Task: estimate the HSE result for an added B atom (bonded to 3 C at 1.64 to 1.66 Å; 1.2 Å into the 4H-SiC from the interface at the Si face (0001) of 4H-SiC) at a Si dangling bond (backed by three C) with B in place of the Si (charge 0; 1.2 Å into the 4H-SiC from the interface at the Si face (0001) of 4H-SiC) in a stack of 4H-SiC/SiO2 heterostructure formed on the polar faces (remark: one small model of the interface).
Answer: B IAO charge (ground state) 0.24 e